Computed values

Within time-dependent LDA, MoAlB4 (space group #191) is found to have an energy loss at the strongest EEL peak by time-dependent density functional theory of 24.3 eV.

NbTc (space group Pm-3m) was studied in time-dependent LDA, where its energy loss at the strongest EEL peak by time-dependent density functional theory equals 24.0 eV.

LiMgCl3 (space group #148) was studied in time-dependent LDA, where its energy loss at the strongest EEL peak by time-dependent density functional theory equals 20.0 eV.

Within time-dependent LDA, SrPa2Pt3P3 (space group #187) is found to have an energy loss at the strongest EEL peak by time-dependent density functional theory of 29.1 eV.

Pt2B (space group #194) was studied in time-dependent LDA, where its energy loss at the strongest EEL peak by time-dependent density functional theory equals 31.6 eV.

Within time-dependent LDA, ScB2C (space group #166) is found to have an energy loss at the strongest EEL peak by time-dependent density functional theory of 21.9 eV.

W2B7 (space group P-3m1) was studied in time-dependent r2SCAN, where its energy loss at the strongest EEL peak by time-dependent density functional theory equals 26.3 eV.

LiBC (space group #194) was studied in time-dependent LDA, where its energy loss at the strongest EEL peak by time-dependent density functional theory equals 23.7 eV.